Simulation summary

crystal & space group & system & method & result \\
\hline
TiPd7 & Fm-3m & +3% biaxial strain in the (001) plane & PET-OMat-S (machine-learned potential) & energy relative to the unstrained cell 11.67 meV/atom; mean in-plane stress, positive in tension 4.081 GPa \\
RuAl2 & Fddd & +1.5% uniaxial strain along [010] & MACE-MPA-0 (machine-learned potential) & energy relative to the unstrained cell 2.696 meV/atom; uniaxial stress, positive in tension 4.118 GPa \\
Al5AsSb4 & R3m & +2% uniaxial strain along [1-100] & PBEsol & energy relative to the unstrained cell 2.774 meV/atom; uniaxial stress, positive in tension 1.601 GPa \\
monoclinic InGaAl4N3P3 & Cm, #8 & ε = +3% along [100], all other strain components zero & PBEsol & energy relative to the unstrained cell 8.460 meV/atom; uniaxial stress, positive in tension 5.620 GPa \\
wurtzite AlN & P63mc & -2.25% biaxial strain in the (11-20) plane, other dimensions held & revTPSS & energy relative to the unstrained cell 16.48 meV/atom; mean in-plane stress, positive in tension -11.46 GPa \\
InGaZnO4 & R3m & +3% shear strain between [0001] and [11-20] & PBEsol & energy relative to the unstrained cell 1.974 meV/atom; shear stress 1.806 GPa \\
orthorhombic germanium ditelluride & Fdd2, #43 & (001)-plane biaxial strain: -3% & r2SCAN & energy relative to the unstrained cell 7.611 meV/atom; mean in-plane stress, positive in tension -1.053 GPa \\
monoclinic zirconium triselenide & P2_1/m, #11 & ε = +2% along [010], all other strain components zero & GFN1-xTB (tight binding) & energy relative to the unstrained cell 2.804 meV/atom; uniaxial stress, positive in tension 2.087 GPa \\
monoclinic PbGe2Te3 & Cm, #8 & (001)-plane biaxial strain: -1% & LDA & energy relative to the unstrained cell 1.002 meV/atom; mean in-plane stress, positive in tension -0.507 GPa \\
orthorhombic ordered Mg0.25Zn0.75O & Cmmm, #65 & uniaxial [100] strain of -2.4% & rigid-ion Morse (force field) & energy relative to the unstrained cell 4.909 meV/atom; uniaxial stress, positive in tension -7.278 GPa \\
La4Se3O4 & Amm2 & -1.6% biaxial strain in the (010) plane & LDA & energy relative to the unstrained cell 5.432 meV/atom; mean in-plane stress, positive in tension -2.762 GPa \\
tetragonal ordered AlP0.5Sb0.5 & P-4m2, #115 & (110)-plane biaxial strain: +1% & r2SCAN & energy relative to the unstrained cell 1.667 meV/atom; mean in-plane stress, positive in tension 1.071 GPa \\